crystal, symmetry, theory, n(Cu 3d) per atom summed over filled states, occupied Cu 3d band centre relative to EF [eV], n(Zn 3d) per atom summed over filled states, occupied Zn 3d band centre relative to EF [eV], n(P 3p) per atom summed over filled states, occupied P 3p band centre relative to EF [eV]
CuZnP, "R3m, rhombohedral", r2SCAN, 9.7, -3.77, 10, -8.21, 4.6, -4.35